DFT results

We ran r²SCAN on trigonal MoVAs₂ (P3m1) and found that its volume per atom is 15.6 Å^3/atom.
When MnFePt6 (P4/mmm) (+3% biaxial strain in the (001) plane) is calculated with PET-OMat-S (machine-learned potential), the elastic strain energy is 17.24 meV atom⁻¹ and the direction-averaged in-plane stress σip (positive for tension) is 5.931 GPa.
In experiments on CuSe (P63/mmc), the formation enthalpy is -39.5 kJ/mol, or -0.205 eV/atom (298 K). We ran GGA-PBE on tetragonal CuSe (P4₂/mmc) and found that its formation energy is -0.10 eV per atom.
We ran GGA-PBE on rhombohedral CuTa (R3̄m) and found that its formation energy is 0.27 eV per atom.
When trigonal Ti₂Si₃C₅ (P3m1) (-1% strain applied along the [0001] axis) is calculated with GGA-PBEsol, the elastic strain energy is 1.076 meV atom⁻¹ and the uniaxial stress (+ tensile, − compressive) is -2.954 GPa.
We ran SevenNet-0 (machine-learned potential) on orthorhombic HfBa₃F₁₀ (Pmmm) and found that its volume per atom is 16.0 Å^3/atom.
We ran revPBE on tetragonal AlCuCo (I4mm) and found that its formation energy is -0.18 eV per atom.
We ran PBE+D3(BJ) on orthorhombic Mg₃Se₂S (Cmc2₁) and found that its me* is 0.20 m_e.
We ran r²SCAN on trigonal NiCo₂Fe₃ (P3̄m1) and found that its magnetization M is 2.22 μB per atom.
When orthorhombic Co₂Fe₃ (Fmmm) (+2% biaxial strain parallel to (100)) is calculated with GGA-PBEsol, the volume per atom is 11.0 Å^3/atom.
We ran LDA on tetragonal PbZrBa₂O₆ (P4/mmm) (remark: doubtful: it includes the strain energy of another functional's geometry) and found that its formation energy is -2.83 eV per atom.
We ran rev-vdW-DF2 on hexagonal ReTaS₂Se₂ (P6̄m2) and found that its average DOS within approximately ±0.2 eV of the Fermi level is 0.738 states/eV per atom.